DFT results

At the DFT-HSE06 level, a substitutional Ag impurity at the Sn site (AgSn) in tetragonal rutile SnO₂ (charge 0, spin 1/2, about C2h symmetry, nucleus: Sn with 6 O at 2.05 to 2.09 Å, 3.71 Å from the atom with the most spin, mean of 2 alike) (remark: the isotropic part lacks core polarization) shows a ¹¹⁹Sn isotropic hyperfine parameter of 14.1 MHz and a ¹¹⁹Sn dipolar hyperfine coupling T (A∥ = a_iso + 2T) of -1.07 MHz.